NiCoAl2S4 (I-4) was studied in r²SCAN, where its calculated density equals 3.50 g/cm³ and its crystal binding energy relative to isolated atoms equals 4.40 eV per atom.